Calculated properties

We ran r2SCAN+rVV10 on I-covered Au(100) at a coverage of 11.9 I atoms/nm², starting from the clean surface (1.34 nm² surface cell) (remark: a lower structure may exist; a rebuilt layer, which a real surface needn't reach; from a provisional projection) and found that its mean I-Au ICOHP (added I bonded to 2 Au) is -1.65 eV and its mean I-Au bond order ICOBI (added I bonded to 2 Au) is 0.32.